DFT results

At the PBEsol on HSE06 geometries level, gallium replacing aluminum paired with lanthanum replacing aluminum (Ga_Al–La_Al) in α-Al2O3 (charge +1, spin 1/2, about C1 symmetry, nucleus: O with 4 Al at 1.86 to 1.99 Å, 2.52 Å from the atom with the most spin) shows a ¹⁷O isotropic hyperfine coupling constant of -3.73 MHz, an anisotropic ¹⁷O hyperfine coupling constant b (A∥ = a + 2b) of -9.29 MHz, a ¹⁷O C_Q of 1.76 MHz and a local spin population from Voronoi analysis of 0.056 electrons.
According to HSE06, nitrogen replacing oxygen paired with titanium replacing hafnium (N_O–Ti_Hf) in monoclinic HfO2 (charge 0, spin 1/2, on the O site with 3 Hf at a mean 2.08 Å, about C1 symmetry, nucleus: O with 3 Hf at 2.13 to 2.22 Å and 1 Ti at 2.29 Å, 2.89 Å from the atom with the most spin) (remark: this charge is never the stable one) has a ¹⁷O isotropic hyperfine coupling constant of -7.91 MHz, an anisotropic ¹⁷O hyperfine coupling constant b (A∥ = a + 2b) of -3.02 MHz, a ¹⁷O C_Q of -1.29 MHz, an asymmetry of the EFG tensor of 0.53, a local spin population from Voronoi analysis of 0.018 electrons and a PAW-sphere s spin population of the atom of 0.001 electrons.
At the HSE06 level, carbon replacing oxygen paired with silicon replacing zirconium (C_O–Si_Zr) in monoclinic ZrO2 (charge +3, spin 1/2, on the O site with 3 Zr at a mean 2.09 Å, about C1 symmetry, nucleus: O with 1 C at 1.37 Å and 2 Zr at 2.14 to 2.21 Å, 1.37 Å from the atom with the most spin) shows a ¹⁷O isotropic hyperfine coupling constant of -11.9 MHz, an anisotropic ¹⁷O hyperfine coupling constant b (A∥ = a + 2b) of -13.0 MHz, a ¹⁷O C_Q of -7.46 MHz, an asymmetry of the EFG tensor of 0.75, a local spin population from Voronoi analysis of 0.078 electrons and a PAW-sphere s spin population of the atom of 0.001 electrons.